Computed values

Within DFT (r2SCAN), an O atom (bonded to 2 In and 1 Ga; 3.89 Å from the defect) at interstitial H (charge -1; as H on metal; nearest metals Ga at 1.7 Å, In at 2.2 Å, In at 2.8 Å, Ga at 2.9 Å and Ga at 3.1 Å) in a-InGaO (In:Ga = 2:1) (remark: such values missed their lab check; a learned potential made the glass; the structure isn't a minimum in HSE06; usually not the lowest form at this charge) is found to have a NQCC C_Q for ¹⁷O of 5.68 MHz and an EFG asymmetry parameter η of 0.25.

An O atom (of a hydroxyl; neighbours Ga at 1.84 Å (which has 4 O), In at 2.10 Å (6 O); H at 0.987 Å; 0.99 Å from the defect) at interstitial H (charge -1; as a hydroxyl; nearest metals Ga at 2.2 Å, In at 2.6 Å, Ga at 2.8 Å, Ga at 2.8 Å and Ga at 3.1 Å) in amorphous In-Ga oxide (In:Ga = 1:5) was studied in HSE06 on r2SCAN geometries (remark: such values missed their lab check; a learned potential made the glass; metals trap two of the electrons, and in HSE06 such forms are almost never as stable as charge +1; includes a lasting rearrangement of the glass), where its NQCC C_Q for ¹⁷O equals 5.81 MHz and its EFG asymmetry parameter η equals 0.67.